Calculated properties

- D023 ZrAl₃: PBE lattice constant a 4.015 Å, lattice constant c 17.32 Å, density 4.095 g/cm³, mean distance to the nearest neighbour 2.840 Å, shortest distance between two atoms 2.839 Å; vs experimental value: a = 4.014, c = 17.32 Å (tetragonal), density = 4.1 g/cm³ (tetragonal)
- ε-Au₃In(100) slab, 9.4-Å-thick slab: SevenNet-l3i5 (machine-learned potential) surface energy 0.49 J/m2
- willemite-II Si₃N₄, neutral N interstitial, cell size N_atoms = 28: PBE net spin moment of the cell 1 μB, largest spin moment on one atom 0.181 μB
- Ta(110) slab [Im3̄m], 11.7-Å-thick slab: rSCAN density of states within about 0.2 eV of the Fermi level 1.270 states/eV per atom
- TiNbN₂(001) slab [I4₁/amd], 8.6-Å-thick slab: LDA (remark: doubtful: it includes the strain energy of another functional's geometry) surface energy 1.84 J/m2
- wurtzite HgS [P63mc]: HSEsol computed widest gap near the Fermi level 0.393 eV, computed gap between filled and empty levels 0.393 eV; vs experimental value: HgS (cinnabar (alpha), P3121): band gap = 2.1 eV (direct)
- TiS₂, I atom occupying a S lattice site in a sheet, site fraction 1/24: PBE (remark: doubtful) work function 5.49 eV
- CaF2 [Fm-3m], (111) surface, 9.2 Å film: LDA electron affinity 1.54 eV
- Rb₃KSe₂Br₁₂ [P4̄m2]: PBEsol+D3(BJ) (remark: doubtful: it includes the strain energy of another functional's geometry) energy of mixing from K2SeBr6 and Rb2SeBr6 in the Fm-3m structure 0.078 meV/atom
- TiTaAl₄(010) slab [Amm2], 7.9-Å-thick slab: r2SCAN (remark: doubtful: it includes the strain energy of another functional's geometry) surface energy 1.94 J/m2
- Sn₂SSeTe₂ [P3m1], Bi atom occupying a Te lattice site (site 1 of 2), site fraction 1/8: PBE+D3(BJ) density of states within about 0.4 eV of the Fermi level 0.362 states/eV per atom
- RuPtCu₂Al₄ [Cmm2]: r²SCAN+rVV10 density of states within about 0.4 eV of the Fermi level 0.085 states/eV per atom
- HfTi₃Si₄ [Pm], W atom occupying a Hf lattice site, site fraction 1/4: AM05 density of states within about 0.4 eV of the Fermi level 0.405 states/eV per atom
- PtSSe [C2/m], Sb atom occupying a Pt lattice site (next to 2 S and 4 Se), x_Sb = 12.5%: PBE+D3(BJ) (remark: doubtful) density of states within about 0.4 eV of the Fermi level 0.246 states/eV per atom
- Sn₂PbMg₃Se₆ [C2/m]: PBE energy of formation -0.81 eV/atom
- In2SbAs [P-4m2], neutral As-on-In antisite (next to 4 As), 32-atom cell: PBE computed gap between filled and empty levels 0.000 eV
- Sb₂Te₃ [R3̄m], 2D sheet, 1L nanosheet: HSE06 computed band gap 1.02 eV; vs experimental value: bulk Sb2Te3 (rhombohedral, R-3m): band gap = 0.3 eV
- MnNi₂Si, (110)-oriented film, thickness of about 8 Å, with substitution of the outermost Mn by V: PBE net moment 0.70 μB/atom
- alpha-ZrSi(010) slab [Pnma], 5.7-Å-thick slab: PBE surface energy 1.78 J/m2
- CdBrCl [Cm]: PBE+D3(BJ) energy of formation -1.14 eV/atom
- Ti₃S₅Se, neutral vacant Ti site (next to 6 S) in a sheet, cell size N_atoms = 27: PBEsol height between the outermost atoms 3.380 Å, mean outward shift of the defect site's first shell of neighbours 0.279 Å, largest shift of a host atom 1.383 Å
- MoTe₂, 2D sheet: LAK electron affinity 3.48 eV
- VCoCu [I4mm]: PBE computed band gap 0.00 eV
- Ru₂Rh(001) slab [Cmcm], 10.7-Å-thick slab: PBE density of states within about 0.2 eV of the Fermi level 1.334 states/eV per atom